{"formula": "La₂Y₂Co", "sg": "C2/m", "xc": "r2SCAN meta-GGA", "modulus of elasticity in shear [GPa]": 11.8, "tensile modulus [GPa]": 31.6, "Poisson's ratio": 0.34, "D_calc [g cm⁻³]": 5.53, "bulk modulus of elasticity [GPa]": 30.9, "A^U": 2.2}
{"formula": "VFeCoPt", "sg": "Pmmm", "xc": "r2SCAN meta-GGA", "modulus of elasticity in shear [GPa]": 118, "tensile modulus [GPa]": 293, "Poisson's ratio": 0.24, "D_calc [g cm⁻³]": 11.7, "bulk modulus of elasticity [GPa]": 184, "A^U": 0.68}
{"formula": "HfPo", "sg": "P63/mmc", "xc": "r2SCAN meta-GGA", "modulus of elasticity in shear [GPa]": 54.4, "tensile modulus [GPa]": 136, "Poisson's ratio": 0.25, "D_calc [g cm⁻³]": 12.7, "bulk modulus of elasticity [GPa]": 90.2, "A^U": 0.94}
{"formula": "ZrNbGa₆", "sg": "P4/mmm", "xc": "r2SCAN meta-GGA", "modulus of elasticity in shear [GPa]": 94.6, "tensile modulus [GPa]": 225, "Poisson's ratio": 0.19, "D_calc [g cm⁻³]": 7.63, "bulk modulus of elasticity [GPa]": 122, "A^U": 0.23}
{"formula": "SrAgZn₂", "sg": "Pmn2₁", "xc": "r2SCAN meta-GGA", "modulus of elasticity in shear [GPa]": 19.6, "tensile modulus [GPa]": 51.4, "Poisson's ratio": 0.31, "D_calc [g cm⁻³]": 5.88, "bulk modulus of elasticity [GPa]": 43.5, "A^U": 0.58}
{"formula": "Ca₂Ag₁₂Al₅", "sg": "R3̄m", "xc": "r2SCAN meta-GGA", "modulus of elasticity in shear [GPa]": 34.1, "tensile modulus [GPa]": 90.4, "Poisson's ratio": 0.33, "D_calc [g cm⁻³]": 7.06, "bulk modulus of elasticity [GPa]": 86.5, "A^U": 0.13}
{"formula": "C₆H₇NO₃", "sg": "P2₁/m", "xc": "r2SCAN+rVV10", "modulus of elasticity in shear [GPa]": 7.4, "tensile modulus [GPa]": 19.1, "Poisson's ratio": 0.29, "D_calc [g cm⁻³]": 1.55, "bulk modulus of elasticity [GPa]": 14.3, "A^U": 4.2}
{"formula": "ZrNb₇", "sg": "R3̄m", "xc": "r2SCAN meta-GGA", "modulus of elasticity in shear [GPa]": 19.2, "tensile modulus [GPa]": 55.3, "Poisson's ratio": 0.44, "D_calc [g cm⁻³]": 8.29, "bulk modulus of elasticity [GPa]": 158, "A^U": 4.0}